First-principles data

Q: What does OFR2 give for vacancy-ordered double perovskite Cs₂TeBr₆ (remark: doubtful: it includes the strain energy of another functional's geometry)?
A: The E_f is -1.3 eV per atom.

Task: estimate the LAK result for Rb₂PdCl₃I (Amm2).
Answer: electron effective mass m* 0.79 m_e